* Cd5Se4S (P3m1): r²SCAN+rVV10 ρ 5.45 g cm⁻³, decomposition energy ΔEd (compound minus competing phases) 5 meV per atom, E_coh 2.79 eV per atom
* triclinic Mn4As3O11H5 (P-1): r²SCAN+U+rVV10 modulus of rigidity (G) 18 GPa, E 47 GPa
* ZrC53 (F-43m): HSE06 total magnetic moment per atom 0.00 μ_B/atom
* La3CSb (P4/mbm), (001) surface: r2SCAN surface energy σ 0.60 J/m²
* orthorhombic SrGeN2 (P212121): PBEsol shallow-donor binding energy in the hydrogenic effective-mass approximation 22.64 meV, aB* of a hydrogen-like donor 22.3 Å, total (electronic + ionic) dielectric constant ε0 for screening of a point charge 14.2
* orthorhombic Zn3Cd2Ca (Cmmm), neutral Zn vacancy (VZn): r2SCAN vacancy-induced Δμ_tot 0.00 Bohr magnetons
* Mg2Cr8Ir4Pd9Ag (P4/mmm): HSE06 calculated E_gap 0.00 eV
* orthorhombic Hf2Sc4C4IBr (Pmma): r2SCAN B0 117 GPa
* MoSb2O8 (P2/c): r2SCAN total magnetic moment per atom 0.00 μ_B/atom
* tetragonal AuLiO2 (2 0 3) (P42/mmc): r2SCAN (remark: may be polar) surface energy σ 1.34 J/m²
* CsAs2S3 (Imm2): HSE06 calculated direct band gap 2.73 eV
* cubic OsCeBa2O6 (Fm-3m): r2SCAN E_form -2.73 eV per atom
* orthorhombic NiMg2O4 (2 0 1) (Cmmm), NM calculation: r2SCAN valence band maximum below the vacuum level 5.99 eV
* rhombohedral V3Al3O8 (R3m): r2SCAN ρ 4.41 g cm⁻³, decomposition energy ΔEd (compound minus competing phases) 20 meV per atom, E_coh 6.30 eV per atom
* PbCl2-type barium difluoride: r2SCAN calculated E_gap 7.75 eV [experimental value: BaF2 (cubic fluorite, Fm-3m): band gap = 11.0 eV]
* RuPt (R-3m): r2SCAN calculated E_gap 0.00 eV